HfScIr2 [P42/mmc], +3.6% uniaxial deformation along [100]; r²SCAN; lattice parameter c 6.576 angstrom; ρ_calc 14.75 g cm⁻³; ⟨d_NN⟩ 2.806 angstrom; minimum first-shell distance around Hf 2.798 angstrom; maximum distance from Hf to its first-shell neighbors 2.817 angstrom; average Poisson strain -1.718 %
Ca2LiPt4Ge3 [P-4m2]; r²SCAN (remark: doubtful: two programs disagree under PBEsol); lattice parameter c 10.50 angstrom
Li2CdSiS2Se2 [Fmm2]; PBEsol (remark: doubtful); lattice parameter c 11.20 angstrom
N [P63/mmc], at 0.5 GPa; HSE06+D3 (remark: doubtful: two programs disagree under rev-vdW-DF2); lattice parameter c 7.259 angstrom; volume strain ε_V -8.825 %; vs experimental value: N (hexagonal, P63/mmc) at ambient pressure: a = 4.04, c = 6.63 Å